First-principles data

cubic Tl2TeCl6 [Fm-3m, cubic] was studied in GW (G0W0 from PBE), where its theoretical band-gap energy equals 3.3 eV.
Within DFT-PBEsol, Cd2Zn2S3Se [P3m1] is found to have a cell volume per atom of 23 Å^3/atom.
Within vdW-DF-cx, Sc2Al2BN5 [R3m] is found to have a harmonic average of the effective mass of holes over crystal directions of 5.573 m_e.
GaAlN2 [P3m1] (P3m1 order with 33% unlike pairs) was studied in PBE+D3, where its E_rel (reference: P3m1 ordering, 17% unlike pairs) equals 0.134 meV atom⁻¹.